Calculated properties

Task: estimate the rev-vdW-DF2 result for interstitial B at the coincidence interface of C54 TiSi2(001) with two sheets of graphene (one solute atom per 0.59 nm², matched at 1:4 surface cells, rotated by 0.1°, graphene strained by -2.8% and -3.4%, with a the shortest axis and c the longest) (remark: not checked against measurements; an idealized interface, with no sites tried inside the graphene).
Answer: most negative segregation energy from an interstitial site in bulk TiSi₂ (negative if segregation is favoured) -0.06 eV

Q: What does r2SCAN give for interstitial F at the metastable form of the coincidence interface of C54 TiSi2(001) with N-terminated wurtzite AlN(000-1) (one solute atom per 0.79 nm², matched at 4:9 surface cells, rotated by 0.1°, AlN strained by 2.5% and 1.9%, with a the shortest axis and c the longest) (remark: not checked against measurements; an idealized interface, with no sites tried inside the AlN; the clean interface may be only metastable)?
A: The most negative segregation energy from an interstitial site in bulk TiSi₂ (negative if segregation is favoured) is -3.79 eV.

Q: What does PBEsol give for the C interstitial at the (011) twin boundary of C54-type TiSi₂ (one solute atom per 1.13 nm², with a the shortest axis and c the longest) (remark: not checked against measurements)?
A: The most negative segregation energy from an interstitial site in bulk TiSi₂ (negative if segregation is favoured) is -0.17 eV.